{"compound": "Gd7Sc8VO16", "space_group": "R-3m, #166", "method": "r²SCAN", "shear modulus μ [GPa]": 54, "Young's modulus of elasticity [GPa]": 140}
{"compound": "Sr2Zn5Si3", "space_group": "P4mm, #99", "method": "r²SCAN", "shear modulus μ [GPa]": 50, "Young's modulus of elasticity [GPa]": 121}
{"compound": "ordered Hf0.5Zr0.5", "space_group": "P4/mmm, #123", "system": "spin-unpolarized", "method": "r²SCAN", "shear modulus μ [GPa]": 39.8, "Young's modulus of elasticity [GPa]": 105}
{"compound": "ScMoO4", "space_group": "P2/c", "method": "r2SCAN+U", "shear modulus μ [GPa]": 50, "Young's modulus of elasticity [GPa]": 131}
{"compound": "BaCu2In5", "space_group": "Immm, #71", "method": "r²SCAN", "shear modulus μ [GPa]": 31, "Young's modulus of elasticity [GPa]": 79}
{"compound": "Pb2BrClF2", "space_group": "P4/nmm", "method": "r2SCAN+rVV10", "shear modulus μ [GPa]": 21, "Young's modulus of elasticity [GPa]": 56}
{"compound": "LiSb2Te4", "space_group": "R-3m", "method": "r2SCAN+rVV10", "shear modulus μ [GPa]": 17, "Young's modulus of elasticity [GPa]": 42}
{"compound": "Bi4Cu3V2O14", "space_group": "P-1", "method": "r2SCAN+U", "shear modulus μ [GPa]": 32, "Young's modulus of elasticity [GPa]": 82}
{"compound": "Dy5Bi4Te", "space_group": "I4/m, #87", "method": "r²SCAN", "shear modulus μ [GPa]": 38, "Young's modulus of elasticity [GPa]": 95}
{"compound": "NiGeO3", "space_group": "R-3, #148", "method": "r²SCAN", "shear modulus μ [GPa]": 105, "Young's modulus of elasticity [GPa]": 271}
{"compound": "Sc2ZrCo", "space_group": "Cmcm, #63", "method": "r²SCAN", "shear modulus μ [GPa]": 30, "Young's modulus of elasticity [GPa]": 81}
{"compound": "ScHf3N", "space_group": "Pmn21", "method": "GGA-PBEsol", "shear modulus μ [GPa]": 68, "Young's modulus of elasticity [GPa]": 173}
{"compound": "Cr4Al", "space_group": "I4/m, #87", "method": "r²SCAN", "shear modulus μ [GPa]": 127, "Young's modulus of elasticity [GPa]": 278}
{"compound": "PbTi2SnO6", "space_group": "P4mm", "method": "r²SCAN", "shear modulus μ [GPa]": 44, "Young's modulus of elasticity [GPa]": 110}
{"compound": "L21 Ru2NbAl", "method": "r2SCAN+rVV10", "shear modulus μ [GPa]": 138, "Young's modulus of elasticity [GPa]": 350}
{"compound": "La2NiTiO6", "space_group": "P21/c, #14", "method": "r2SCAN+U+rVV10", "shear modulus μ [GPa]": 83, "Young's modulus of elasticity [GPa]": 216}
{"compound": "ThOs4B4", "space_group": "P42/n, #86", "method": "r2SCAN+rVV10", "shear modulus μ [GPa]": 140, "Young's modulus of elasticity [GPa]": 363}
{"compound": "Mg4Cu", "space_group": "P4/mbm, #127", "method": "r²SCAN", "shear modulus μ [GPa]": 22, "Young's modulus of elasticity [GPa]": 57}
{"compound": "Sr3Ga2", "space_group": "C2/c", "method": "r2SCAN+rVV10", "shear modulus μ [GPa]": 14, "Young's modulus of elasticity [GPa]": 36}
{"compound": "tapiolite-(Mn) (MnTa2O6)", "method": "r²SCAN", "shear modulus μ [GPa]": 90, "Young's modulus of elasticity [GPa]": 233}
{"compound": "Ca3Ga2S6", "space_group": "R-3m, #166", "method": "r2SCAN+rVV10", "shear modulus μ [GPa]": 25, "Young's modulus of elasticity [GPa]": 64}
{"compound": "BiGa3Te2", "space_group": "I4/mmm, #139", "method": "r2SCAN+rVV10", "shear modulus μ [GPa]": 30, "Young's modulus of elasticity [GPa]": 75}
{"compound": "Ag8Al7TaO16", "space_group": "P-3m1, #164", "method": "r²SCAN", "shear modulus μ [GPa]": 49, "Young's modulus of elasticity [GPa]": 131}
{"compound": "MgHf3N", "space_group": "Cmcm, #63", "method": "r²SCAN", "shear modulus μ [GPa]": 78, "Young's modulus of elasticity [GPa]": 194}
{"compound": "TmFe2Al", "space_group": "P63/mmc", "method": "r²SCAN", "shear modulus μ [GPa]": 53, "Young's modulus of elasticity [GPa]": 135}
{"compound": "YRuO4", "space_group": "Pc", "method": "r²SCAN", "shear modulus μ [GPa]": 64, "Young's modulus of elasticity [GPa]": 169}
{"compound": "GdTiO3", "space_group": "Pnma", "method": "r2SCAN+rVV10", "shear modulus μ [GPa]": 82, "Young's modulus of elasticity [GPa]": 217}
{"compound": "ThFe2Co3", "space_group": "Cmmm, #65", "method": "r²SCAN", "shear modulus μ [GPa]": 41, "Young's modulus of elasticity [GPa]": 111}
{"compound": "InGa2As3", "space_group": "Cc, #9", "method": "r2SCAN+rVV10", "shear modulus μ [GPa]": 40, "Young's modulus of elasticity [GPa]": 100}
{"compound": "post-perovskite CaRhO3", "method": "GGA-PBEsol", "shear modulus μ [GPa]": 82, "Young's modulus of elasticity [GPa]": 213}
{"compound": "BiPd2Te2", "space_group": "P63/mmc, #194", "method": "r²SCAN", "shear modulus μ [GPa]": 17, "Young's modulus of elasticity [GPa]": 45}
{"compound": "Ti3Zn", "space_group": "P63/mmc, #194", "method": "r²SCAN", "shear modulus μ [GPa]": 56, "Young's modulus of elasticity [GPa]": 142}